[Boltzmann equation in PET-MAD, on a structure that the potential relaxed and DFT didn't] CsCuHgSiTe4 [P31, trigonal], temperature: 300: relative coherence contribution to the lattice thermal conductivity at 300 K (BTE, machine-learned potential) = 42.32 %, four-phonon scattering fraction for heat-carrying phonons at 300 K (BTE, MLIP) = 14.9 %, κ-weighted median phonon MFP (MLIP, BTE, 300 K) = 17.8 nm, a-axis lattice thermal conductivity at 300 K (BTE, machine-learned potential) = 0.33 W m-1 K-1, κL along b at 300 K (BTE, MLIP) = 0.33 W m-1 K-1, lattice thermal conductivity along [001] at 300 K obtained by solving the BTE with MLIP force constants = 0.39 W m-1 K-1
[DFT-r2SCAN] H6NiSr2 [Cmce, orthorhombic]: volume = 11.2 Å^3/atom
[r²SCANh] Ga2Se5 [C2, monoclinic]: calculated band-gap energy = 2.16 eV
[DFT-r2SCAN] In3Ga4 [Pbcm]: formation energy per atom = 0.08 eV per atom
[r²SCAN+rVV10] Sn4Si2TeSe2S5 [P1]: theoretical density = 4.42 g/cc, decomposition energy ΔEd (compound minus competing phases) = 48 meV/atom, atomization energy per atom = 3.87 eV per atom
[r²SCAN+rVV10] PdTe5 [P-3m1, trigonal]: calculated band-gap energy = 0.00 eV
[DFT-r2SCAN] GaS3Sc [Cc, monoclinic]: volume = 23.6 Å^3/atom
[r²SCAN+U] Co2La3NbO9 [P21/c, monoclinic]: theoretical density = 6.63 g/cc, decomposition energy ΔEd (compound minus competing phases) = 2 meV/atom